DFT results

GW (G0W0 from PBEsol) gives iron aluminum silicide (Fe2AlSi) (P4/mmm, #123) (biaxial ε∥ = -3.6%, (100) plane) a N(E) within ~0.2 eV of EF of 0.783 states/eV per atom and a mean carrier speed at the Fermi energy of 3.083 10⁵ m/s.
DFT (r2SCAN) gives Al2CO (aluminum monoxycarbide) (I-42d, #122) (+1% uniaxial deformation along [100]) a strain energy of 0.340 meV/atom and a uniaxial tensile stress (negative in compression) of 1.052 GPa.
hybrid DFT (HSE06) predicts that RhCo2Sn (P4/mmm) (remark: without LO-TO splitting) has a maximum zone-center phonon frequency (no LO-TO splitting) of 232 cm-1.
MACE-MPA-0 (machine-learned potential) gives intermetallic LiHfPtIn (F-43m, #216) (remark: without LO-TO splitting) a maximum zone-center phonon frequency (no LO-TO splitting) of 366 cm-1.